{"compound": "normal In-O bond near the amorphous SiO2/amorphous InGaZnO4 interface (model 2)", "system": "0.4 Å into the amorphous SiO2 from interface 1, total charge 0, reaction: In-O + HF → In-F + H-O", "method": "r²SCAN+rVV10", "remark": "one path at one site in one model; the bonds that change differ from those named; not checked against measurements", "ΔE_IS vs. neutral site + HF(g) [eV]": -0.35, "relative energy of the transition state (zero: separated neutral site and HF gas molecule) [eV]": 0.85}
{"compound": "4H-silicon carbide", "system": "antisite C on the Si sublattice adjacent to a Cl-for-C substitution, 4H polytype, charge +3, Cs symmetry, local vibrational mode: the 2nd highest of 4", "method": "PBEsol at r²SCAN's lattice", "remark": "may lie within the host's longitudinal optical band", "harmonic vibrational frequency [cm^-1]": 1007}
{"compound": "aqueous GaCl2(H2O)-SbH2 + OH⁻ reaction (Ga–Sb cleavage, GaSb cluster model)", "system": "explicit solvation by 3 extra waters, 1 molar etchant, hydrolytic mechanism", "method": "ωB97M-V/C-PCM//B3LYP-D4", "remark": "this method missed its lab check; includes the metal's uptake of water; the metal may hold too few waters", "ΔG(separated reactants → reactant complex) at 25 °C [kJ mol⁻¹]": -78.2, "transition-state free energy at 25 °C for gallium–oxygen bond formation, gallium–antimony bond cleavage and 2 hydrogen transfers, referenced to infinitely separated reactants [kJ mol⁻¹]": 91.1, "product-complex free energy at 25 °C, referenced to the free reactants [kJ mol⁻¹]": -62.4}
{"compound": "CH2CHCHCH(ads) → CHCHCHCH(ads) + H(ads) on Si-terminated C54-phase TiSi2(111)", "method": "harmonic transition-state theory on rev-vdW-DF2", "remark": "this method missed its lab check on barriers; the surface itself rearranges", "log10 k_f(200 °C) in s⁻¹": 3.9, "log10 k_f(300 °C) in s⁻¹": 5.5, "log10 k_f(400 °C) in s⁻¹": 6.7, "common logarithm of the rate constant of the back reaction in s⁻¹ per site, at 300 °C and unit coverages": 5.8}
{"compound": "single adsorbed rhodium atom on a pseudomorphic rhodium double layer supported on Ru(0001)", "method": "DFT-PBEsol", "remark": "the same calculation in r2SCAN+rVV10 missed its lab check on metal adatoms; functionals disagree on its spin; the added element's arrangement is assumed", "adsorption energy referenced to the isolated gas-phase atom (negative if bound) [eV]": -5.260}
{"compound": "single F-for-O substitution in an amorphous oxide with cation composition In:Ga:Zn = 1:3:6", "system": "at an O position whose bonds to Zn were 1.97, 1.97, 1.98 and 2.07 Å long before the defect was created", "method": "HISS", "remark": "a learned potential made the glass; not checked against measurements; one site in one model; the ion has left its site, so it's more like an interstitial near a neutral vacancy", "(1+/1-) charge transition level below the CBM [eV]": -0.18}
{"compound": "a shorted capacitor of polar (Pca21) HfO2 (111) between W-ended WN(0001) electrodes", "system": "6 cation planes thick, NiAs-type WN strained to fit the film, abrupt single-domain model, polarization counted from cubic fluorite", "method": "LDA on r²SCAN+rVV10 geometries", "remark": "not checked against measurements; the electrode is strained by up to 5.0%", "out-of-plane internal field E_int in the film (positive if parallel to the polarization) [MV/cm]": 4.4}
{"compound": "hydroxylated (-111) surface of monoclinic ZrO2, bearing 4.5 bridging OH groups per square nanometre", "system": "reaction O-Zr(C5H5)(NMe2)2* + O3 → O-Zr(NMe2)2(C5H5O3)* (oxidant's insertion; following O-H* + ZrCp(NMe2)3 → O-Zr(C5H5)(NMe2)2* + HNMe2; the grafted Zr is bonded to two O of the surface), slab model with a 1.33 nm² lateral cell", "method": "rev-vdW-DF2//r²SCAN+rVV10", "remark": "not checked against measurements; an electron probably moves on adsorption; the surface has already gained unpaired spins", "adsorption energy before reaction, E(adsorbed) − E(separated) [eV]": -1.12}
{"compound": "β-Si3N4(0001) with 6.0 NH2 and 6.0 NH per nm²", "system": "reaction N-H* + N-SiCl3* → (N)2SiCl2* + HCl (later ligand exchange; following N-H* + SiCl4 → N-SiCl3* + HCl; the grafted Si is bonded to one NH of the surface), 1.50 nm² cell", "method": "rev-vdW-DF2//r²SCAN+rVV10", "remark": "not checked against measurements", "reaction energy to the separated products [eV]": 1.22, "E_rxn, adsorbed final state, no desorption [eV]": 0.36, "desorption energy E_des (gaseous product) [eV]": 0.86}
{"compound": "Bi(NH2)⁻ + NH2 channel of dissociative attachment to Bi(NH2)2 in the gas phase", "method": "CCSD(T)//ωB97X-D3(BJ)", "remark": "not checked against measurements", "thermochemical threshold at 0 K [eV]": 0.95}
{"compound": "gas-phase dissociative ionization e⁻ + As(OEt)3 → As(OEt)2 + OEt⁺ (rearranged) + 2 e⁻", "method": "r²SCAN-D4//ωB97X-D3(BJ)", "remark": "not checked against measurements", "thermochemical threshold at 0 K [eV]": 9.52}
{"compound": "an isolated pair of neutral O and Ga atoms", "system": "lowest electronic state found, relative to the separate atoms", "method": "scalar-relativistic LDA", "remark": "not checked against measurements", "potential energy of interaction with the atoms 1.5 Å apart [eV]": -5.040}
{"compound": "spinel tricobalt tetroxide", "method": "rev-vdW-DF2", "remark": "open d shells are described poorly without a U", "minimum Co-Co distance [angstrom]": 2.845, "d_min(Co-O) [angstrom]": 1.916, "minimum O-O distance [angstrom]": 2.560}
{"compound": "amorphous In2O3", "system": "In atom (bonded to 5 O at 2.07 to 2.19 Å), defect-free, quenched sample 2", "method": "HSE06 on r²SCAN geometries", "remark": "such values missed their lab check, which had only other elements; a learned potential made the glass", "¹¹⁵In nuclear quadrupole coupling constant (C_Q) [MHz]": 183}
{"compound": "gaseous NbFCl4⁺", "system": "doublet, cation of: tetrachlorofluoroniobium", "method": "ωB97X-D3(BJ)", "minimum Hirshfeld atomic spin population ρ_s(Cl)": 0.00, "highest Hirshfeld spin population among the chlorine atoms": 0.50}
{"compound": "cyclopentadienyl formation on Ni(111) via cyclo[CH(O)CHCHCHCH]* → C5H5* + O*", "method": "r²SCAN+rVV10//rev-vdW-DF2", "remark": "not checked against measurements", "reaction energy at infinite separation of the adsorbed species [eV]": -1.06}
{"compound": "elementary step CH3C(C)NH* + * → CH3CNH* + C* on Rh(111)", "method": "RPBE//rev-vdW-DF2", "remark": "not checked against measurements", "reaction energy at infinite separation of the adsorbed species [eV]": 0.20}
{"compound": "monoclinic hafnia", "system": "Ba-for-Hf substitution adjacent to H in an interstitial position, charge -1, C1 symmetry, local vibrational mode: the 2nd highest of 2, a bend or wag of H across its bond to O", "method": "RPBE at r²SCAN's lattice", "harmonic vibrational frequency [cm^-1]": 902}
{"compound": "gas-phase reaction Hf(CH3)2Cp2 + HOSiH2OSiH2OH → Hf(OSiH2OSiH2OH)(CH3)Cp2 + CH4", "system": "second reactant: a molecular model of a pair of neighbouring silanols; surface modeled: silica", "method": "PBE0-D3(BJ)//ωB97X-D3(BJ)", "remark": "not checked against measurements", "enthalpy change from reactants to products at 298 K [kJ mol⁻¹]": -202.7}
{"compound": "solution-phase reaction C2H4O2 + [WO2(C2H3O2)(OH)3]²⁻ → H2O + [WO2(C2H3O2)2(OH)2]²⁻ (solvent: water)", "system": "ligand, in any protonation state: acetate", "method": "ωB97M-V/C-PCM//B3LYP-D4 with no outer waters", "remark": "not checked against measurements, and ωB97M-V/SMD's mean absolute error on binding constants is 8.1 log units", "log_10 K (25 °C)": 4.5}
{"compound": "InF3(01-12) surface", "system": "reaction In* + 3 F* + PMe3(g) → In vacancy + InF3(PMe3)(g) at a top In atom (originally bonded to 6 F), periodic surface cell, 1.17 nm² in area", "method": "RPBE//r²SCAN+rVV10", "remark": "not checked against measurements", "overall energy of reaction per atom etched [eV]": 2.03}
{"compound": "aqueous cleavage of the Si-N bond of Si(OH)2-NH in the ring Si(OH)2NH(SiH2NH) (a cluster model of silicon nitride) by water", "system": "associative pathway in pure water, 3 extra explicit H2O", "method": "r²SCAN-D4/SMD//B3LYP-D4", "remark": "this method missed its lab check; ωB97M-V's Si-N barriers are far below those from measured etch rates", "ΔG‡ at 25 °C (maximum rise in G from the reactants or any prior minimum) [kJ mol⁻¹]": 34.0, "log₁₀(k_TST/s⁻¹) per bond (pure H₂O, 25 °C)": 6.8}
{"compound": "amorphous InGaZnO4", "system": "In atom (bonded to 6 O; 3.07 Å from the defect) at interstitial H (charge -1; as H on metal; nearest metals Ga at 1.6 Å, In at 2.5 Å, In at 2.8 Å, In at 3.1 Å and Ga at 3.2 Å)", "method": "HSE06 on r²SCAN geometries", "remark": "such values missed their lab check, which had only other elements; a learned potential made the glass; usually not the lowest form at this charge", "¹¹⁵In nuclear quadrupole coupling constant (C_Q) [MHz]": 194}
{"compound": "2H polytype of MoSe2 (P63/mmc) with bromine replacing 6.25% of the selenium (2.0×10²¹ dopant atoms per cm³)", "system": "layered bulk, neutral dopants in a periodic supercell, undoped r2SCAN+rVV10 lattice parameters, without SOC", "method": "HSE06 on r²SCAN+rVV10 geometries", "remark": "not checked against measurements; its carriers are neither clearly free nor bound", "theoretical mean energy of the majority-spin in-gap impurity band above the valence band maximum [eV]": 1.06, "theoretical lower edge of the spin-up (majority) impurity band in the bandgap relative to E_V [eV]": 0.60, "theoretical upper edge of the majority-spin impurity band in the gap, measured from the valence band maximum [eV]": 1.65, "occupancy of the majority-spin in-gap impurity band [%]": 89, "Br-projected weight of the in-gap impurity band (majority spin) [%]": 6, "proportion of the impurity-induced majority-spin gap states on the bromine atom's nearest neighbours [%]": 80}
{"compound": "C–H bond cleavage in adsorbed 1,3-cyclohexadiene to give cyclo[CH2CHCHCHCHCH]* and H* on Mo(111)", "system": "chd: 1,3-cyclohexadiene", "method": "harmonic transition-state theory on r²SCAN+rVV10//rev-vdW-DF2", "remark": "the same calculation in rev-vdW-DF2 missed its lab check on barriers", "log10 k_f(200 °C) in s⁻¹": 11.0, "log10 k_f(300 °C) in s⁻¹": 11.4, "log10 k_f(400 °C) in s⁻¹": 11.6, "common logarithm of the rate constant of the back reaction in s⁻¹ per site, at 300 °C and unit coverages": 8.0, "common logarithm of the reaction probability per molecule striking the surface from the gas at 300 °C": 0.0}
{"compound": "H interstitial in amorphous In-Ga-Zn-O (In:Ga:Zn = 3:1:1)", "system": "sample #2 (168 atoms), Fermi level at the CBM, relative to ½H2", "method": "HISS", "remark": "a learned potential made the glass; not checked against measurements; the trap may ionise in a larger cell", "ΔE_f of OH adjacent to two trapped electrons at its lowest-energy site (q = -1) [eV]": 0.48}
{"compound": "PH3 adsorbed on the clean α-MoO3(010) surface", "system": "molecularly adsorbed at 0.77 per nm²", "method": "r²SCAN+rVV10", "net Bader charge of the adsorbate [e]": 1.62, "adsorption-induced change in vacuum level, ΔE_vac [eV]": -1.18, "absolute net spin population of the adsorbate from Hirshfeld analysis [Bohr magnetons]": 0.01}
{"compound": "aniline adsorbed on fluorinated α-Al2O3(0001), with 15.3 bridging F per nm²", "system": "molecularly adsorbed at 0.73 per nm²", "method": "RPA@PBEsol//r²SCAN+rVV10", "remark": "not checked against measurements", "adsorption energy E_ads (negative = exothermic) [eV]": -0.32}
{"compound": "the Σ3 (55-4)/(-1-18)[1-10] asymmetric tilt grain boundary in bcc W", "method": "RPBE", "remark": "not checked against measurements", "W_sep (work of separation) [J/m2]": 5.73}
{"compound": "SiCl3F_ads → SiCl2F_ads + Cl_ads on silicon-terminated tetragonal MoSi2(112)", "method": "rev-vdW-DF2", "Si-Cl bond length in the transition state (breaking bond) [angstrom]": 2.19, "ν‡ (magnitude of the imaginary frequency, fixed slab) [cm^-1]": 39, "Bader charge on the adsorbate in the transition state (net) [e]": -0.44, "zero-point energy correction to the forward activation energy [eV]": -0.03}
{"compound": "aqueous reaction of water with the GaP model cluster Ga(OH)2(H2O)-PH2 that breaks the Ga–P bond", "system": "3 extra explicit H2O, pure water, hydrolysis reaction", "method": "ωB97M-V/SMD//B3LYP-D4", "remark": "this method missed its lab check; includes the metal's uptake of water; the metal may hold too few waters", "ΔG(separated reactants → reactant complex) at 25 °C [kJ mol⁻¹]": -5.4, "TS1 Gibbs energy minus the sum of the isolated reactant Gibbs energies (H transfer, T = 25 °C) [kJ mol⁻¹]": 66.6, "Gibbs energy of the reaction intermediate referenced to the infinitely separated reactants (bond still intact, nothing newly coordinated to the metal except water, 25 °C) [kJ mol⁻¹]": 6.6, "product-complex free energy at 25 °C, referenced to the free reactants [kJ mol⁻¹]": -8.3}
{"compound": "splitting of Co(CH2CHCH)(CO)3* into co-products Co(CO)3* and CH2CHCH* on the (0001) face of cobalt", "method": "RPBE//rev-vdW-DF2", "remark": "this method puts whole depositions too far uphill; a ligand is bound by another atom than usual", "reaction energy at infinite separation of the adsorbed species [eV]": -0.16}